Calculated properties

| formula | symmetry | method | result |
|---|---|---|---|
| Sr3RhO5 | Pmc2_1, orthorhombic | r2SCAN meta-GGA | energy of formation -2.1 eV/atom |
| CdZn3O4 | I-42m | r2SCAN meta-GGA | density 6.05 g/cm³; energy above competing phases 42 meV/atom; cohesive energy 3.61 eV/atom |